Compound, Symmetry, Case, Theory, Remark, Substitutional energy [eV]
GaAuSc, "P6̄m2, no. 187", "Ga-site Cd, 1 in 12", GAM, doubtful: it includes the strain energy of another functional's geometry, 1.02